[r2SCAN] CdGa4Bi4O [R3m, No. 160] (remark: without LO-TO splitting): top optical phonon = 590 cm⁻¹
[rVV10] NbWS3Te [P3m1] (remark: without LO-TO splitting): top optical phonon = 372 cm⁻¹
[PET-OMAD-S (machine-learned potential)] Co2PtNiAlSi [I212121], -0.5% biaxial strain in the (100) plane (remark: without LO-TO splitting): top optical phonon = 441 cm⁻¹
[PBEsol] SrMg2Ag4 [I4/mmm, No. 139] (remark: without LO-TO splitting): top optical phonon = 354 cm⁻¹